First-principles data

TbIrSi3 (I4mm), (101) surface by r2SCAN -> surface energy 1.4 J m⁻²
PtBe (Pm-3m), (110) surface by r2SCAN -> surface energy 1.7 J m⁻²